compound, symmetry, system, functional, result
Co4VZrSi4, C2/m, -, optB86b-vdW, "near-Fermi-level density of states (DOS, window half-width ≈ 0.2 eV) 0.588 states/eV per atom; DOS spin polarization near EF 5.84 %; largest on-site spin moment 0.413 μB"
SZO (SrZrO3), P4mm, -, DFT (PBEsol), theoretical VBM–CBM gap 3.27 eV
aragonite-type neodymium orthoborate, -, external pressure of 3 GPa, DFT (r2SCAN), total magnetic moment per atom 0.60 μB per atom
GaIn2BN4, Cm, at 6 GPa, DFT (PBE), theoretical min. direct gap 0.414 eV